1. Mg_Ti in a-TiN, mean over sites: PBEsol on r2SCAN geometries (remark: not checked against measurements; a learned potential made the glass) substitution energy (against bulk Mg and bulk Ti) 1.58 eV